When Mn6Fe17O32 (P2/m) is calculated with r²SCAN+U, the net magnetization is 0.91 μ_B/atom. We ran DFT-r2SCAN on TaGa2Ge2 (Pmma) and found that its calculated density is 8.54 g cm⁻³, its decomposition energy ΔE_d (compound minus competing phases) is 64 meV per atom, its atomisation energy per atom is 4.37 eV per atom and its electronic DOS g(E_F) is 0.20 per eV per atom. When Na2TeI6 (P-31m) is calculated with r²SCAN+rVV10, the net magnetization is 0.00 μ_B/atom. When ZrTiMn4 (P63mc) is calculated with DFT-PBEsol, the incompressibility is 216 GPa. We ran r²SCAN+rVV10 on TbInZrS5 (C2/m) and found that its cell volume per atom is 22.0 Å3/atom. When Cu4WO5 (P42/mnm) is calculated with DFT-r2SCAN, the computed smallest direct band-gap energy E_g,dir is 0.72 eV. We ran DFT-r2SCAN on Ca2ZrO4 (Pbam) and found that its net magnetization is 0.00 μ_B/atom. We ran r²SCAN+rVV10 on SiTe2 (P21/c) and found that its cell volume per atom is 33.7 Å3/atom. We ran DFT-HSE06 on TiSi7C8 (P3m1) and found that its cell volume per atom is 10.6 Å3/atom. We ran r²SCAN+U+rVV10 on AuCr2SbO4 (P3) and found that its net magnetization is 0.00 μ_B/atom. When V2MoO7 (Cc) is calculated with r²SCAN+U+rVV10, the cell volume per atom is 10.5 Å3/atom. When Th2V3Tc (R-3m) is calculated with DFT-r2SCAN, the computed electronic band gap is 0.00 eV. When Ba2CuNbO6 (I41/amd) is calculated with DFT-r2SCAN, the largest atomic magnetic moment is 0.79 μB, the volume magnetization μ_0M is 0.00 T and the energetic preference for ferromagnetism over the lowest-lying alternative ordering is -103 meV per magnetic atom. We ran DFT-r2SCAN on Zr2AgSi (I4/mmm) and found that its formation energy is -0.32 eV per atom. We ran DFT-r2SCAN on TiO2 (Pn-3m) and found that its ion-clamped dielectric constant (r²SCAN) is 5.21. In the lab, TiO2 (rutile, P42/mnm) shows an electronic permittivity of 7.3 (square of refractive index). When Rb3Hg2Cl7 (I4/mmm) is calculated with HSEsol, the cell volume per atom is 30.2 Å3/atom. We ran r²SCAN+DMFT at 600 K with a fixed double counting, paramagnetic on TiMnSn4 (P6222) (double counting: fixed, bands: r2scan, kelvin: 600) and found that its DMFT-calculated electronic gap of the paramagnet is 0.0 eV and its equal-time local moment from DMFT is 3.16 μB. We ran DFT-r2SCAN on La7B (P21/c) and found that its calculated density is 6.05 g cm⁻³ and its atomisation energy per atom is 4.28 eV per atom. When Co9Pd (Amm2) is calculated with DFT-r2SCAN, the net magnetization is 1.65 μ_B/atom. When SrSc3As3 (R-3c) is calculated with PET-MAD, harmonic, on a structure that the potential relaxed and DFT didn't, the lowest Γ-point optical phonon frequency from a machine-learned potential (negative if imaginary) is -43 cm-1, the ω_max(Γ) (MLIP, no LO-TO splitting) is 251 cm-1, the lowest cell-doubling zone-boundary phonon frequency (MLIP, imaginary modes shown as negative) is 46 cm-1, the most negative phonon frequency (MLIP, 0 if no imaginary modes) is -43 cm-1 and the phonon ω_max (MLIP) is 259 cm-1. We ran DFT-HSE06 on Cu6WO6F6 (R-3) and found that its computed smallest direct band-gap energy E_g,dir is 3.72 eV. When CoNi (P-3m1) is calculated with DFT-r2SCAN, the calculated density is 9.19 g cm⁻³, the decomposition energy ΔE_d (compound minus competing phases) is 32 meV per atom, the atomisation energy per atom is 4.68 eV per atom and the electronic DOS g(E_F) is 0.96 per eV per atom. We ran DFT-r2SCAN on Zn3RuO5 (P63/mmc) (remark: the magnetic order is undecided) and found that its largest atomic magnetic moment is 1.00 μB, its volume magnetization μ_0M is 0.20 T, its magnitude of the spin polarization at the Fermi level is 65 % and its energetic preference for ferromagnetism over the lowest-lying alternative ordering is 0.0 meV per magnetic atom. We ran r²SCAN+rVV10 on Bi2Mn2O3S2 (I-4m2) and found that its largest atomic magnetic moment is 3.80 μB, its volume magnetization μ_0M is 0.00 T and its energetic preference for ferromagnetism over the lowest-lying alternative ordering is -224 meV per magnetic atom. When Ti6V9Al (Pm-3m) is calculated with DFT-r2SCAN, the incompressibility is 124 GPa. When YFeAl (Pnma) is calculated with DFT-r2SCAN, the computed electronic band gap is 0.00 eV. When TiTa2O7 (P63/mmc) is calculated with r²SCAN+rVV10, the cell volume per atom is 13.2 Å3/atom. When Ir2WTe6 (R3m) is calculated with r²SCAN+rVV10, the net magnetization is 0.00 μ_B/atom. We ran r²SCAN+rVV10 on LaBiO2 (R-3m) and found that its formation energy is -2.51 eV per atom. We ran DFT-r2SCAN on MnFeCo2Al4 (Imm2) and found that its shear modulus G is 88 GPa and its elastic modulus is 218 GPa. When GaTa3N6 (Cm) is calculated with DFT-r2SCAN, the formation energy is -0.98 eV per atom. When In2AlO4 (P-3m1) is calculated with DFT-r2SCAN, the net magnetization is 0.00 μ_B/atom.